First-principles data

## Hf2PdH2 (I4/mmm)
r²SCAN results
lattice constant a: 3.219 Å
lattice constant c: 12.053 Å

## polar orthorhombic (Pca21) ZrO2 with La on 6.25% of the cation sites and Ta on 6.25% of the cation sites, (001) film at +2% biaxial strain, one quasi-random Zr28La2Ta2O64 cell
PBEsol results
remark: not checked against measurements
lattice constant a: 5.382 Å
lattice constant b: 5.188 Å
lattice constant c: 5.042 Å

## wurtzite Al0.75Sc0.25N with Be on 18.8% of the cation sites and compensating vacancies on 6.25% of the N sites, stress-free, one quasi-random Al27Sc12Be9N45 cell
LDA results
remark: not checked against measurements
lattice constant a: 3.228 Å
lattice constant c: 4.719 Å

## wurtzite Al0.67Sc0.33N with Gd on 16.7% of the cation sites, stress-free, one quasi-random Al24Sc16Gd8N48 cell
HSE06 results
remark: not checked against measurements
lattice constant a: 3.404 Å
lattice constant c: 5.067 Å

## layered hexagonal (held flat) GaN with Sc on 8.33% of the cation sites, clamped to the wurtzite phase's (0001) plane at +2% biaxial strain, one quasi-random Ga44Sc4N48 cell
LDA results
remark: not checked against measurements
lattice constant a: 3.244 Å
lattice constant c: 4.779 Å

## vacancy-compensated La-doped Pca2₁ HfO2, La on 6.25% of cation sites and vacancies on 1.56% of O sites, (111) film, ε_xx = ε_yy = +1%, single SQS cell (Hf30La2O63)
r²SCAN results
remark: not checked against measurements
lattice constant a: 5.302 Å
lattice constant b: 5.079 Å
lattice constant c: 5.125 Å

## perovskite-structured CaZrO3, (001) epilayer with +1% biaxial strain, sp. gr. P21/m, pseudocubic a ≤ b
PBEsol results
remark: not checked against measurements
lattice constant a: 4.031 Å
lattice constant b: 4.031 Å
lattice constant c: 3.969 Å
volume per formula unit: 64.44 Å³
mean bond angle at the anions that join octahedra: 145.3 degrees
largest deviation of a cell angle from 90°: 2.0 degrees

## layered hexagonal Zn0.67Mg0.33O, held flat, with Ge substituted on 2.08% of cation sites and 2.08% of cation sites left vacant for charge compensation, no applied stress, one SQS realization with cell contents Zn30Mg16GeO48
PBEsol results
remark: not checked against measurements
lattice constant a: 3.444 Å
lattice constant c: 4.355 Å